Calculated properties

Task: estimate the transition-state theory on r2SCAN+rVV10 result for the etch step (*Ge)2(*GeH)Ge(OH) + HCl(g) → (*Ge)(*GeH)GeCl(OH) + *GeH (HCl breaking the Ge-Ge back bond) on Ge(100)-(2×1), with one OH and one H on each dimer, and every OH on the same side of the row (at the Ge that starts bonded to O at 1.80, Ge at 2.44, Ge at 2.45 and Ge at 2.52 Å, whose 2.45 Å bond breaks, 1.28 nm² cell) (remark: this method missed its lab check on barriers; a higher saddle may lie on the way; a lower path may exist; a proton is already shared or passed in the adsorbed state; the saddle covers only a later part of the step).
Answer: log10 of the elementary-step rate constant in s⁻¹ from the adsorbed state at T = 25 °C -20.4, log10 of the elementary-step rate constant in s⁻¹ from the adsorbed state at T = 250 °C -5.7 and log10 of the elementary-step rate constant in s⁻¹ from the adsorbed state at T = 600 °C 2.2

Q: What does transition-state theory on HSE06-D3(BJ)//r2SCAN+rVV10 give for the reaction O-SiH2(NEt2)* + NH2 → O-SiH2(NEtCHMe)* + NH3 (hydrogen abstraction by a radical; following O-H* + SiH2(NEt2)2 → O-SiH2(NEt2)* + HNEt2; the grafted Si is bonded to one O of the surface) on SiO2(101) (α-cristobalite, 4.9 single silanols/nm²) (1.63 nm² cell) (remark: not checked against measurements; depends by tenths of an eV on whether the radical is hydrogen-bonded; depends on whether the radical takes a hydrogen bond)?
A: The log10 surface reaction rate constant (s⁻¹, from the adsorbed state, 300 °C) is 10.6 and the log10 surface reaction rate constant (s⁻¹, from the adsorbed state, 400 °C) is 11.0.

Task: estimate the transition-state theory on HSE06-D3(BJ)//r2SCAN+rVV10 result for the etch step (*Si)2(*SiF)GeF + HF(g) → (*Si)2GeF2 + *SiHF (HF breaking the Ge-Si dimer bond; Ge in place of the reacting Si atom) on Si(100)-(2×1), with one F on each dimer atom (1.18 nm² cell) (remark: r2SCAN+rVV10 missed its lab check on barriers).
Answer: log10 k_ads→TS (s⁻¹) at 25 °C, adsorbed state as reactant -15.7, log10 k_ads→TS (s⁻¹) at 250 °C, adsorbed state as reactant -3.4 and log10 k_ads→TS (s⁻¹) at 600 °C, adsorbed state as reactant 3.2

Task: estimate the transition-state theory on rev-vdW-DF2//r2SCAN+rVV10 result for the reaction B(C2H5)3(g) → B(C2H5)2* + C2H5* (dissociative adsorption; B(C2H5)2 goes to the N rest atom and C2H5 to the Al adatom) at an adatom and the nearest rest atom (bare Al and bare N) on clean AlN(000-1) with a 2×2 Al-adatom reconstruction (1.00 nm² cell) (remark: r2SCAN+rVV10 missed its lab check on barriers).
Answer: log10 k_ads→TS (k in s⁻¹) at 1100 °C 11.6, log10 k_ads→TS (k in s⁻¹) at 1350 °C 11.9 and log10 k_ads→TS (k in s⁻¹) at 1600 °C 12.1

Q: What does transition-state theory on HSE06-D3(BJ)//r2SCAN+rVV10 with a ωB97M-V cluster correction give for the etch step (*N)2(*NH)Si(OCH3) + HF(g) + H2O(g) → (*N)2SiF(OCH3)···*NH2 + H2O(g) (HF adding across the Si-N back bond (to *NH), with H2O as the proton's relay) on β-Si3N4(0001) with 6.0 NH2 and 6.0 NH per nm² (1.50 nm² cell) (remark: r2SCAN+rVV10 missed its lab check on barriers; the products lie above the transition state; this method's largest rise lies between other states)?
A: The log10 of the elementary-step rate constant in s⁻¹ from the adsorbed state at T = 25 °C is -10.1, the log10 of the elementary-step rate constant in s⁻¹ from the adsorbed state at T = 250 °C is -0.4 and the log10 of the elementary-step rate constant in s⁻¹ from the adsorbed state at T = 600 °C is 4.8.